DFT results

wurtzite beryllium monoxide [No. 186], arsenic interstitial (Asᵢ), in the q = +3 charge state by DFT (PBEsol) => minimum arsenic–beryllium separation r_min 2.11 Å, k_stretch(As–Be) for the nearest Be 10.1 eV/Å²